Computed values

Compound, Space group, System, Functional, Remark, Adsorption energy of CO in the RPA [eV]
Ho5 Ir3, "P6₃/mcm, No. 193", (101̄0) slab, "RPA, on RPBE's structures", -, -2.19
TaRu3, Pm-3m, "(111) surface, sites: 2", "RPA, on RPBE's structures", -, -1.60
C2 Ti1 V2, "Immm, No. 71", (011) slab, "RPA, on RPBE's structures", -, -1.90
TiS, P-6m2, (10-11) surface, "RPA, on RPBE's structures", -, -1.59
NiAs-type vanadium monophosphide, -, (101̄1) slab, "RPA, on RPBE's structures", -, -2.29
Ag5 In1 Na1, "I4̄m2, No. 119", "(110) slab, sites: 2", "RPA, on RPBE's structures", relaxed again to a volume 9% larger than its try's, -0.16
Ru1 Ta2 V3, "R3̄m, No. 166", "(022̄1) slab, sites: 2", "RPA, on RPBE's structures", -, -3.25
Li2 Ni1 Sn2, "I4₁/amd, No. 141", (001) slab, "RPA, on RPBE's structures", -, -0.67
Ni1 Tc3, "P6₃/mmc, No. 194", (0001) slab, "RPA, on RPBE's structures", -, -1.41
face-centered cubic ruthenium metal, -, (111) slab, "RPA, on RPBE's structures", -, -1.54
CrB-type VB, Cmcm, (010) surface, "RPA, on RPBE's structures", -, -2.85
In1 K3 P2, "Ibam, No. 72", "(010) slab, sites: 1", "RPA, on RPBE's structures", relaxed again to a volume 8% larger than its try's, -0.08
SrPdAl, Pbcm, (100) surface, "RPA, on RPBE's structures", -, -0.84
C1 Nb1 V2, "Cmcm, No. 63", (010) slab, "RPA, on RPBE's structures", -, -2.93
Ni3N, P6322, (11-21) surface, "RPA, on RPBE's structures", -, -1.54
Ta₄AlC₃ MAX phase, -, (0001) slab, "RPA, on RPBE's structures", -, -1.71
Be4 Ru1 Zn1, "F4̄3m, No. 216", "(111) slab, sites: 1", "RPA, on RPBE's structures", -, -1.64
Co1 Ni2 Ta1, "Amm2, No. 38", (100) slab, "RPA, on RPBE's structures", -, -1.62
Ga2 La1 Pt3, "P6/mmm, No. 191", (101̄1) slab, "RPA, on RPBE's structures", -, -0.84
L12 Ag₃Au, "Pm3̄m, No. 221", (111) slab, "RPA, on RPBE's structures", -, -0.09
ordered Zr₀.₅Ti₀.₅Ni, "Amm2, No. 38", (001) slab, "RPA, on RPBE's structures", -, -1.83
B1 Bi1 Hf2, "P6₃/mmc, No. 194", (0001) slab, "RPA, on RPBE's structures", -, -2.79
B2 MgRh, -, (110) slab, "RPA, on RPBE's structures", -, -1.72
N6 Ti1 Zr5, "C2/m, No. 12", (111) slab, "RPA, on RPBE's structures", -, -1.60
Ag2 Na1, "Fd3̄m, No. 227", (111) slab, "RPA, on RPBE's structures", relaxed again to a volume 10% larger than its try's, -0.02
Pd5B, P21/c, (010) surface, "RPA, on RPBE's structures", -, -1.17
ScHf5N6, C2/m, (021) surface, "RPA, on RPBE's structures", -, -2.63
Mo1 Ru1, "Cmmm, No. 65", (110) slab, "RPA, on RPBE's structures", -, -1.71
C3 Ga1 Zr4, "P6₃/mmc, No. 194", (0001) slab, "RPA, on RPBE's structures", -, -2.65
Cu1 P1 Se1 Si1, "R3m, No. 160", "(112̄0) slab, sites: 1", "RPA, on RPBE's structures", -, -0.35
Ni2 Sb1 Te1, "P6̄m2, No. 187", (101̄0) slab, "RPA, on RPBE's structures", -, -0.83
B1 C1 Nb2, "Cmcm, No. 63", (010) slab, "RPA, on RPBE's structures", -, -3.05